First-principles data

We ran DFT (PBEsol) on Au₂AgSn (P-6m2) and found that its a is 4.214 Å, its c lattice constant is 5.496 Å, its ρ is 12.19 g cm⁻³ and its average nearest-neighbor distance ⟨dNN⟩ is 2.752 Å.
When SnGePb4 (P3m1) (at 0.5 GPa) is calculated with DFT (r2SCAN), the a is 4.689 Å, the c lattice constant is 11.66 Å, the ρ is 7.630 g cm⁻³, the average nearest-neighbor distance ⟨dNN⟩ is 2.836 Å, the shortest Sn–X distance (X in the first shell) is 2.894 Å and the largest Sn–ligand distance in the first coordination shell is 2.934 Å.
We ran DFT (PBEsol) on InGa₂AlP₄ (Amm2) (-1% biaxial strain in the (100) plane) and found that its a is 3.951 Å, its unit-cell edge length b is 7.770 Å, its c lattice constant is 11.03 Å, its ρ is 3.974 g cm⁻³, its average nearest-neighbor distance ⟨dNN⟩ is 2.366 Å and its shortest Al–X distance (X in the first shell) is 2.362 Å.
When BVO₄ (I-4) (at 6 GPa) is calculated with DFT (r2SCAN), the a is 4.298 Å, the c lattice constant is 7.237 Å, the ρ is 3.124 g cm⁻³, the average nearest-neighbor distance ⟨dNN⟩ is 1.501 Å, the shortest V–X distance (X in the first shell) is 1.706 Å and the largest V–ligand distance in the first coordination shell is 1.706 Å.